First-principles data

According to DFT-LDA, TiO2 (Fd-3m) has an average high-frequency dielectric constant of 3.246, a mean long-wavelength refractive index of 1.802, a birefringence Δn (ne − no) of 0.000 and a lowest zone-center optical phonon frequency (negative if imaginary) of 30.99 1/cm. Measurements on TiO2 (phase not stated) find a refractive index of 2.7 (at 632 nm, 298 K). Measurements on TiO2 (rutile, P42/mnm) find an electronic permittivity of 7.37 (weighted mean over directions) and a size of the birefringence of 0.287 (at 589 nm).
At the GGA-PBEsol level, Ta2Se5 (Pmmn) (remark: doubtful) shows an average high-frequency dielectric constant of 10.18 and a mean long-wavelength refractive index of 3.191.
According to GGA-PBEsol, MgZn2Se3 (P3m1) (on the lattice of MgZn2S3) has an average high-frequency dielectric constant of 6.320 and a mean long-wavelength refractive index of 2.514.
At the GGA-PBEsol level, RbCl (Fm-3m) (on the lattice of RbBr) shows an average high-frequency dielectric constant of 2.245, a mean long-wavelength refractive index of 1.498 and a birefringence Δn (ne − no) of 0.000. Experimentally, unstrained RbCl (Fm-3m) has an electronic permittivity of 2.19. Experimentally, unstrained RbCl (NaCl type, Fm-3m) has a refractive index of 1.494 (at 589 nm, 291 K).
According to DFT-LDA, LiOH (R3m) has an average high-frequency dielectric constant of 2.607.
At the GGA-PBEsol level, cubic perovskite BaZrO3 (+2.4% uniaxial strain along [111]) shows an average high-frequency dielectric constant of 4.943. In the lab, unstrained BaZrO3 (Pm-3m) shows an electronic permittivity of 4.
According to GGA-PBEsol, CsAuTe (Pmma) (-1.2% biaxial strain in the (001) plane) (remark: doubtful) has an average high-frequency dielectric constant of 6.938 and a mean long-wavelength refractive index of 2.634.
According to GGA-PBE, wurtzite AlN (P63mc) (+2.4% uniaxial strain along [0001]) has an average high-frequency dielectric constant of 4.564, a mean long-wavelength refractive index of 2.136 and a birefringence Δn (ne − no) of 0.063. As measured, unstrained AlN (P63mc) has an electronic permittivity of 4.6. As measured, unstrained AlN (wurtzite, P63mc) has a refractive index of 2.25 (at 400 nm).
At the BLYP level, LaAgO2 (P63/mmc) (at 10 GPa) shows an average high-frequency dielectric constant of 4.717, a mean long-wavelength refractive index of 2.172 and a birefringence Δn (ne − no) of -0.037.
According to GGA-PBE, wurtzite GaN (+3% biaxial strain in the (0001) plane, other dimensions held) (remark: doubtful) has an average high-frequency dielectric constant of 6.509 and a mean long-wavelength refractive index of 2.551. As measured, unstrained GaN (P63mc) has an electronic permittivity of 5.35. As measured, unstrained GaN (wurtzite, P63mc) has a refractive index of 2.33 (visible range).
According to GGA-PBEsol, AlBiO4 (P3221) (on the lattice of AlSbO4) (remark: doubtful) has an average high-frequency dielectric constant of 4.382 and a mean long-wavelength refractive index of 2.093.
At the DFT-LDA level, ordered W0.5Mo0.5S2 (P-6m2) (at 1.5 GPa) shows an average high-frequency dielectric constant of 12.82.